First-principles data

At the HSE06 + SOC level, the junction between Al0.25Ga0.75N and Al0.6875Ga0.3125N grown on GaN(0001) (remark: this method failed a lab check: barrier for holes) shows a valence band lineup (Al0.25Ga0.75N measured from Al0.6875Ga0.3125N) of 0.220 eV.
At the r2SCAN+rVV10 level, Bi2S3(100) [Pnma] with a Sn(110) [I41/amd] overlayer (remark: this method failed a lab check: work of separation) shows a work of separation of 0.45 J m⁻².
According to r2SCAN+rVV10, the AgMg(110)–C(110) (diamond structure) interface has an interfacial distance of 1.95 Å.
At the r2SCAN with HSE06 band edges level, an YSi/Si(111) stack (remark: this method failed its lab check) shows an electron injection barrier of 0.44 eV and a hole injection barrier of 0.68 eV.